compound, system, method, remark, result
the reaction Ti(NH3)Br2* → Ti(NH3)Br* + Br* on N/Ti-terminated TiN(100), -, r²SCAN+rVV10//rev-vdW-DF2, this method puts whole depositions too far uphill, reaction energy at infinite separation of the adsorbed species 0.93 eV
amorphous ternary oxide containing indium and zinc in a mole ratio of 1 to 1, "In atom (bonded to 5 O; 3.84 Å from the defect) at an O vacancy (charge +2; the missing O was bonded to 3 In and 1 Zn; nearest metals In at 2.1 Å, Zn at 2.5 Å, In at 2.6 Å, In at 2.6 Å and In at 3.5 Å)", LAK on r²SCAN geometries, "such values missed their lab check, which had only other elements; a learned potential made the glass; includes a lasting rearrangement of the glass", ¹¹⁵In NQCC (C_Q) -457 MHz
"Al0.75Sc0.25N with 8.33% cation-site Lu doping in the layered-hexagonal (h-BN-type) phase, layers held planar", "stress-free, Al32Sc12Lu4N48 SQS supercell, one configuration", r²SCAN, not checked against measurements, relative energy (wurtzite phase = 0) 118.2 meV per formula unit
a Si dangling bond (backed by two Si and one O) near the interface of Hf0.5Zr0.5O2/SiO2 on Si(001), "0.6 Å into the Si from interface 1, the upper (001) face of Si against SiO2, total charge 0, reaction: Si• + H2 → Si-H + H", HISS + transition-state theory with a kT/h prefactor, "one path at one site in one model; the released atom ends up bonded, not free; the same calculation in HSE06 missed its lab check", log10 of the ZPE-corrected forward rate constant in s⁻¹ at 125 °C 1.5; log10 of the ZPE-corrected forward rate constant in s⁻¹ at 400 °C 6.4; log10 of the ZPE-corrected reverse rate constant in s⁻¹ at 125 °C 3.9; log10 of the ZPE-corrected reverse rate constant in s⁻¹ at 400 °C 7.8
Ge(111) surface with H termination, "reaction SiHCl3(g) + H* → SiHCl2* + HCl(g) (exchange with a surface group; the two bonds swap partners) at a surface Ge atom, 1.25 nm² supercell", ωB97M-V//r²SCAN+rVV10, not checked against measurements, "E_ads before reaction (negative = bound) -0.31 eV; overall reaction energy, from separated reactants to separated products 0.42 eV; ΔE_rxn from the separated reactants to the adsorbed products, prior to desorption 0.21 eV; E_des (product) 0.22 eV"
4H-SiC, "Si_C–C_i complex, 4H polytype, charge 0, on the C site with 4 Si at 1.89 Å, atom: Si with 1 C at 1.86 Å and 4 Si at 2.15 to 2.30 Å, part of the defect", PBEsol ΔSCF on r²SCAN geometries, such values missed their lab check; the frozen core may make Si's shifts 10 to 20% too large, Si 2p core-level shift with respect to the site-averaged pristine bulk value -1.84 eV
regular Al-O bonding site near the all-amorphous interface of ZrO2 on Al2O3, "1.0 Å into the amorphous Al2O3 from interface 1, total charge 0, reaction: among the atoms of Al-O + HF, a step that breaks Zr-F, Zr-F, O-Al, O-H and Al-O and forms O-H, Al-F and Al-F", RPBE, one path at one site in one model; a more direct path may be much lower; an end point may not be fully relaxed; not checked against measurements, "E_TS − E(site⁰) − E(HF, gas) 2.16 eV"
"wurtzite-structure (B4) CoO(0001) with 5.7 bridging OH per nm², standing in for the native oxide of cobalt", "reaction [C2H3O2]* + Ru(tmm)(CO)3 → [C2H3O2]Ru(tmm)(CO)2* + CO (Ru(tmm)(CO)3 = tricarbonyl(trimethylenemethane)ruthenium) at a full inhibitor layer of acetic acid (bound by AcOH + OH* → C2H3O2* + H2O; 5.7 per nm²), surface cell area 1.40 nm²", r²SCAN+rVV10, not checked against measurements; an unconfirmed saddle, "transition-state energy relative to the separated reactants 1.79 eV; E_TS − E_IS, with the adsorbed state as initial state (IS) 2.21 eV"
acetic acid adsorbed on bare bixbyite Y2O3(111), "adsorbed as the whole molecule, 0.52 per square nanometre", ωB97M-V//r²SCAN+rVV10, "at best metastable, as a reacted form is lower in r2SCAN+rVV10", E_ads (negative for stable adsorption) -1.65 eV
K + Ta system (two neutral atoms in free space), "lowest-lying state found, central collision (b = 0), energy in the centre-of-mass frame", scalar-relativistic ωB97M-V, not checked against measurements, classical turning point at 300 eV 0.839 Å; classical turning point at 1000 eV 0.602 Å; classical turning point at 3000 eV 0.428 Å
He + V system (two neutral atoms in free space), "lowest electronic state found, relative to the separated-atom limit", scalar-relativistic CCSD(T), not checked against measurements, E_int at R = 1.3 Å 3.254 eV; E_int at R = 1.4 Å 2.133 eV; E_int at R = 1.5 Å 1.468 eV; E_int at R = 1.6 Å 1.053 eV; E_int at R = 1.8 Å 0.665 eV; E_int at R = 2 Å 0.535 eV
surface-hydroxylated α-Al2O3(0001) with bridge-bonded OH at an areal density of 15.3 nm⁻², "band of the skeletal bend at Mo bonded to five F and O (one mode per cell) at the reacting site before the step O-MoF5* + H2O → O-MoF4(OH)* + HF (earlier: MoF6 binds at O-H and loses F as HF), 1.4 nm² surface cell", PBEsol, "not checked against measurements; less sure, as it couples to atoms that were held", I_IR per cell (E ⊥ surface) 11 km/mol